crystal, system, method, remark, "O 1s binding energy shift in the initial-state approximation, relative to the O mean in the pristine film [eV]", initial-state O 1s core-level binding energy shift relative to the same atom in the defect-free structure [eV]
"InGaZnO₄ (amorphous, low density, 5.24 g/cm³)", "O atom (bonded to 1 In, 1 Ga and 2 Zn; 3.48 Å from the defect) at interstitial H (charge +1; as a hydroxyl; nearest metals Ga at 2.5 Å, Ga at 2.6 Å, Zn at 2.6 Å, In at 2.7 Å and Ga at 2.9 Å)", r2SCAN, "not checked against measurements; a learned potential made the glass; without the cell's charged background, about 0.2 eV higher per unit of positive charge; with the core hole its sign may differ", 0.41, 0.10